{"compound": "a free-standing (110) film of 8 cation layers cut from cubic (Fm-3m) ZrO2", "system": "with 2 H2O taken up on each face per 36 Å² cell", "method": "PBEsol on r2SCAN+rVV10 geometries", "remark": "not checked against measurements", "bulk energy of the parent phase with respect to monoclinic P21/c bulk [meV per cation]": 143.3}